First-principles data

Crystal  Symmetry  System  Method  Remark  E$_{ads}$(dissociated NH$_{3}$, adjacent fragments, MLIP//MLIP) [eV]
YMgNi$_{2}$Sn$_{2}$  #164  (10$\bar{1}$2) surface plane  PET-MAD, on structures that it relaxed and DFT didn't  on (10−12), nearest to Ni and Sn  -0.51